Computed values

crystal & system & theory & remark & C_Q(¹⁷O) [MHz] & ηQ \\
\hline
InGaZnO4 (amorphous, quench rate = 270 K/ps) & O atom (bonded to 2 In and 2 Zn; 2.67 Å from the defect) at an O vacancy holding one H (charge +1; as H on metal; the missing O was bonded to 2 In and 1 Zn; nearest metals Zn at 1.9 Å, In at 2.1 Å, In at 2.3 Å, Ga at 3.2 Å and Ga at 3.3 Å) & r²SCAN & such values missed their lab check; a learned potential made the glass & 3.12 & 0.60 \\